Sn(PF$_{6}$)$_{2}$ in Pa-3, No. 205 was studied in r²SCAN, calibrated, where its δ$_{IS}$(¹¹⁹Sn) equals 4.81 mm/s. Within r²SCAN+rVV10, LiPo4Te3 in Immm is found to have a density ρ of 7.64 g/cm³, a formation energy with respect to competing phases of 64 meV per atom, a cohesive energy E$_{c}$ of 2.52 eV atom⁻¹ and a density of states at the Fermi energy of 0.45 per eV per atom. Within r²SCAN, ThCr2Si2-type LaNi$_{2}$As$_{2}$ is found to have a V/N of 17 Å3/atom. Within r²SCANh, La$_{4}$Ti$_{3}$O$_{12}$ in P31c, No. 159 is found to have a formation energy from the elements of -3.7 eV atom⁻¹. a (10-11)-oriented FeF$_{3}$ surface in P6$_{3}$22, No. 182 was studied in r²SCAN+U, where its surface energy per unit area equals 0.8 J m-2. Zr$_{2}$Mo$_{2}$GeC$_{3}$ in P6$_{3}$/mmc, No. 194 was studied in r²SCAN with the coupling to phonons, where its r2SCAN Sommerfeld coefficient equals 35.87 mJ/(mol K²). Within r²SCAN, LiMgAlF$_{6}$ in P-31c, No. 163 is found to have a formation energy from the elements of -3.7 eV atom⁻¹. Zn$_{3}$BeS$_{4}$ in Pmn2$_{1}$, No. 31 was studied in r²SCAN, where its density ρ equals 3.81 g/cm³, its formation energy with respect to competing phases equals 12 meV per atom and its cohesive energy E$_{c}$ equals 3.53 eV atom⁻¹. chalcopyrite AgAlSe$_{2}$ (wavelength: 355, thickness: 2000, diameter: 80, bias: 5, gap: HSE06, bands: semilocal) was studied in a photodiode's simulation (drift-diffusion, with HSE06's gap and AMSET on r²SCAN's bands), where its photodiode cut-off frequency equals 10.37 GHz, its QE (λ = 355 nm) equals 100 %, its η × f$_{3dB}$ equals 10.37 GHz and its saturation photocurrent density equals 628.6 A/cm². NiV(PO$_{4}$)$_{2}$ in P2$_{1}$/m, No. 11 was studied in r²SCAN+U, where its formation energy from the elements equals -2.3 eV atom⁻¹. Within r²SCAN, a (30-31)-oriented Mn$_{3}$Pt surface in P6$_{3}$/mmc, No. 194 is found to have a surface energy per unit area of 1.7 J m-2. Measurements on ZrBe2 (P6/mmm) find a density of 4.429 g/cm³ (X-ray density). Within r²SCAN, ZrBe$_{2}$ in P6$_{3}$/mmc, No. 194 is found to have a density ρ of 4.43 g/cm³, a cohesive energy E$_{c}$ of 4.62 eV atom⁻¹ and a density of states at the Fermi energy of 0.254 per eV per atom.